First-principles data

HSE predicts that a pair made of scandium replacing aluminum and zirconium replacing aluminum in AlN (charge 0, spin 1/2, about C1 symmetry, nucleus: Al with 4 N at 1.88 to 1.89 Å, 5.31 Å from the atom with the most spin) has a ²⁷Al quadrupolar coupling constant of 1.63 MHz, an asymmetry parameter η of 0.52, a Voronoi spin population of the atom of 0.004 electrons, a l = 0 projected spin population in the atom's PAW sphere of 0.002 electrons and a site-projected net spin of p character (PAW sphere) of 0.001 electrons.
PBEsol on HSE06 geometries gives a pair made of gallium replacing aluminum and zirconium replacing aluminum in sapphire (Al2O3) (charge 0, spin 1/2, about C1 symmetry, nucleus: Al with 6 O at 1.82 to 1.98 Å, 3.64 Å from the atom with the most spin) (remark: this charge is never the stable one) a ²⁷Al quadrupolar coupling constant of -3.19 MHz and a Voronoi spin population of the atom of 0.004 electrons.